Compound	Space group	System	Method	Remark	m_e* [m₀]
Sr2MgBi2	#36	-	r²SCAN+SOC	-	0.07
Al2AsN	#8	-	PBEsol	-	0.19
CsRbZn2P2	#164	-	LDA	doubtful	0.11
SiC	R3m	sheet, 2 layers	HSE06	-	0.47
CsPbI2Cl	#31	-	PBEsol	-	0.60
Cs2AgAuBr5Cl	#42	-	r2SCAN	-	0.34
ThPbBr6	#163	-	MS1	-	1.44
KRbSn2S2O	C2/m	-	TASK	-	0.32
Ra2GeO4	#139	-	r²SCAN+D3(BJ)	-	0.34
Si3GeO8	#18	-	PBEsol	-	0.57
NiC4N2H8O4	#12	-	r²SCAN+rVV10	-	1.66
KRbTiBrCl5	#44	-	PBEsol	doubtful	2.07
C3N2H4I	#12	-	rVV10	-	1.63
Sb2STe2	#166	2D form, 2-layer	HSE06+D3	-	0.10
Zr3S2Se4	C2/m	sheet, 1 layer	vdW-DF	doubtful	0.43
InSb3S6	#36	2D form, 1 monolayer	TASK	-	0.38